Crystal & Symmetry & System & Method & Remark & Result \\
\hline
iridium monosilicide (IrSi) & Pnma & migration of the carbon interstitial, C adjacent to 3 Si and 1 Ir at the highest saddle of the three-dimensional diffusion path, with host Si shifted out of lattice positions & r²SCAN & - & vibrational quantum of C for the lower of two modes orthogonal to the reaction coordinate (rigid host) 65 meV; higher C vibrational frequency ħω normal to the jump path in a rigid host lattice 83 meV \\
titanium trialuminide (TiAl3) & I4/mmm & migration of the carbon interstitial, at the top of the highest barrier on the 3D diffusion pathway, 1 Ti and 3 Al neighboring C & r²SCAN & - & vibrational quantum of C for the lower of two modes orthogonal to the reaction coordinate (rigid host) 49 meV; higher C vibrational frequency ħω normal to the jump path in a rigid host lattice 111 meV \\
titanium (Ti) & P6_3/mmc & C bound to a monovacancy, C coordinated by 6 Ti & r²SCAN & - & smallest ħω of the three localized C modes in a rigid host lattice 69 meV; second-lowest of the three local vibrational mode energies of C (host atoms fixed) 74 meV; highest vibrational mode energy ħω of C (host atoms fixed) 75 meV \\
TaN & P-6m2 & C trapped at a vacancy of N, C next to 6 Ta & r²SCAN & - & smallest ħω of the three localized C modes in a rigid host lattice 79 meV; second-lowest of the three local vibrational mode energies of C (host atoms fixed) 79 meV; highest vibrational mode energy ħω of C (host atoms fixed) 86 meV \\
titanium monoaluminide (TiAl) & P4/mmm & bound C–vacancy pair, with the vacancy on the Ti site,, carbon with 2 Al and 3 Ti in its coordination shell & r²SCAN & run without spin, though r2SCAN would give the crystal moments & smallest ħω of the three localized C modes in a rigid host lattice 48 meV; second-lowest of the three local vibrational mode energies of C (host atoms fixed) 76 meV; highest vibrational mode energy ħω of C (host atoms fixed) 82 meV \\
Os-Al compound OsAl & Pm-3m & carbon in an interstitial position, lowest-energy site, C coordinated by 2 Al and 4 Os & r²SCAN & - & smallest ħω of the three localized C modes in a rigid host lattice 70 meV; second-lowest of the three local vibrational mode energies of C (host atoms fixed) 70 meV; highest vibrational mode energy ħω of C (host atoms fixed) 106 meV \\